Computed values

r²SCAN+rVV10 run on bare α-Al2O3(0001), surface O atom (bonded to 3 Al, and to Zn of the adsorbate; 0.2 Å below the adsorbate-free surface's top heavy atom; one of 3 alike) beside reacted ZnEt2 (split into C2H5Zn (on O) and C2H5 (on Al)), coverage 0.73 per nm² (remark: other products may be lower) finished: smallest bond length d(O–Al) = 1.73 Å, longest O-Al bond distance = 1.97 Å, oxygen–zinc bond distance to the adsorbate = 2.15 Å
optB88-vdW on rev-vdW-DF2 geometries run on bare Co(0001) substrate, ordered monolayer of the amine C4H11N (R-NH2 → RNH2*, R = butyl), areal density 3.81 nm⁻², 1-molecule supercell (remark: not checked against measurements; uncertain by about 0.2 μB) finished: change in slab spin moment due to the molecular overlayer (ferromagnetic state) = -0.3 μB per molecule